formula  symmetry  case  method  remark  result
WMo3Se8  #187  +4.5% shear strain between [0001] and [11-20]  LDA  -  energy relative to the unstrained cell 2.791 meV/atom; shear stress 0.970 GPa
NiCu3  R-3m  +1% biaxial strain in the (0001) plane  MEAM (force field)  -  energy relative to the unstrained cell 2.121 meV/atom; mean in-plane stress, positive in tension 2.847 GPa
HfZrTi2O8  #21  +3% uniaxial strain along [010]  PET-MAD-S 1.6 (machine-learned potential)  -  energy relative to the unstrained cell 4.255 meV/atom; uniaxial stress, positive in tension 3.587 GPa
InGaP2  #156  +3% uniaxial strain along [11-20]  PBEsol  -  energy relative to the unstrained cell 6.261 meV/atom; uniaxial stress, positive in tension 2.915 GPa
zincblende zinc(II) sulfide  #216  +1.5% biaxial strain in the (001) plane  Stillinger-Weber (force field)  -  energy relative to the unstrained cell 2.263 meV/atom; mean in-plane stress, positive in tension 1.220 GPa
BN  -  sheet, -1.5% biaxial strain in its plane  LDA  -  energy relative to the unstrained cell 14.69 meV/atom; mean in-plane stress, positive in tension -5.965 N/m
Sc3InGaN5  #8  +2.4% biaxial strain in the (001) plane  PET-OMat-S (machine-learned potential)  -  energy relative to the unstrained cell 12.22 meV/atom; mean in-plane stress, positive in tension 6.452 GPa
WMoO6  #103  -0.5% biaxial strain in the (001) plane  LDA  doubtful: it includes the strain energy of another functional's geometry  energy relative to the unstrained cell -0.779 meV/atom
hcp gold  -  +1.6% biaxial strain in the (11-20) plane  PBE+D3  doubtful  energy relative to the unstrained cell -0.080 meV/atom
Ba2LaAg3O6  #123  +3% biaxial strain in the (110) plane  SevenNet-0 (machine-learned potential)  -  energy relative to the unstrained cell 10.36 meV/atom; mean in-plane stress, positive in tension 2.971 GPa
CuInTe2  I-42d  +1.5% biaxial strain in the (100) plane, other dimensions held  SevenNet-l3i5 (machine-learned potential)  -  energy relative to the unstrained cell 3.926 meV/atom; mean in-plane stress, positive in tension 1.302 GPa
CsCl-type TiRu  -  +1.6% biaxial strain in the (110) plane, other dimensions held  SevenNet-l3i5 (machine-learned potential)  -  energy relative to the unstrained cell 11.83 meV/atom; mean in-plane stress, positive in tension 7.785 GPa
WMo3O12  #6  +1.2% biaxial strain in the (001) plane  r2SCAN+rVV10  -  energy relative to the unstrained cell 2.778 meV/atom; mean in-plane stress, positive in tension 2.938 GPa
Pd5Al3  Pbam  +1.5% biaxial strain in the (010) plane  MEAM (force field)  -  energy relative to the unstrained cell 5.482 meV/atom; mean in-plane stress, positive in tension 4.265 GPa
MgI2 (magnesium diiodide)  -  isolated sheet, +0.8% uniaxial strain in its plane, at right angles to a shortest lattice vector  MACE-MPA-0 (machine-learned potential)  -  energy relative to the unstrained cell 0.279 meV/atom; uniaxial stress, positive in tension 0.216 N/m
In4TeSe2S  #42  -3% biaxial strain in the (001) plane, other dimensions held  PET-OMAD-S (machine-learned potential)  -  energy relative to the unstrained cell 12.55 meV/atom; mean in-plane stress, positive in tension -2.693 GPa
SiGe  #187  -1.5% biaxial strain in the (10-10) plane  Tersoff (force field)  -  energy relative to the unstrained cell 5.733 meV/atom; mean in-plane stress, positive in tension -2.933 GPa
CaFCl  P63/mmc  +1% biaxial strain in the (11-20) plane  PET-OMAD-S (machine-learned potential)  -  energy relative to the unstrained cell 0.812 meV/atom; mean in-plane stress, positive in tension 0.728 GPa
Ga4TeSe2S  #156  -1.5% biaxial strain in the (0001) plane  PBE+D3(BJ)  -  energy relative to the unstrained cell 4.071 meV/atom; mean in-plane stress, positive in tension -1.683 GPa
Mn6FeNi7  #123  -4.5% biaxial strain in the (001) plane  SevenNet-0 (machine-learned potential)  -  energy relative to the unstrained cell 10.67 meV/atom; mean in-plane stress, positive in tension -3.242 GPa
Ti3GeO8  #8  +1.5% biaxial strain in the (100) plane  PET-OMat-S+D3(BJ) (machine-learned potential)  -  energy relative to the unstrained cell 4.506 meV/atom; mean in-plane stress, positive in tension 4.173 GPa
Sn3SiO8  #12  -1% biaxial strain in the (001) plane  PET-OMAD-S (machine-learned potential)  -  energy relative to the unstrained cell 2.118 meV/atom; mean in-plane stress, positive in tension -3.196 GPa
antiperovskite Ca3SnO  #221  +0.75% biaxial strain in the (001) plane  PBE  -  energy relative to the unstrained cell 0.830 meV/atom; mean in-plane stress, positive in tension 0.842 GPa
GeSiN2O  P21  +2.4% biaxial strain in the (001) plane  PBE  -  energy relative to the unstrained cell 11.33 meV/atom; mean in-plane stress, positive in tension 5.667 GPa